InAlO3 [R32], R32 order with 12% unlike pairs
functional: PBE
energy per atom referenced to the R32-ordered phase with 75% unlike pairs: 8.060 meV/atom